DFT results

reaction TiCpCl3* + H* → TiCl3* + CpH* on Si-terminated C49-TiSi2(021) (axes a < c < b) by r2SCAN+rVV10//rev-vdW-DF2 (remark: this method puts whole depositions too far uphill; the surface itself rearranges) → reaction energy E_rxn, non-interacting separate adsorbates -0.40 eV
gaseous Rh(acac)(C4H6)⁺, doublet, cation of: (acetylacetonato)(butadiene)rhodium by ωB97X-D3(BJ) → ZPVE 5.544 eV
N on O's site in amorphous In2O3, at an O site originally bonded to In at 2.06 Å, In at 2.13 Å, In at 2.21 Å, In at 2.44 Å by HSE (remark: a learned potential made the glass; not checked against measurements, and a related check on crystals missed; a single hole may be bound too weakly; one site in one model) → effective correlation energy U -0.64 eV
amorphous 1:1:4 indium-gallium-zinc oxide, Zn atom (bonded to 6 O; 3.35 Å from the defect) at an O vacancy holding one H (charge +1; as H on metal; the missing O was bonded to 1 In and 3 Zn; nearest metals Zn at 1.9 Å, Zn at 1.9 Å, Zn at 1.9 Å, In at 2.4 Å and Zn at 3.4 Å) by HSE06 on r2SCAN geometries (remark: such values missed their lab check; a learned potential made the glass) → zinc-67 quadrupolar coupling C_Q 14.9 MHz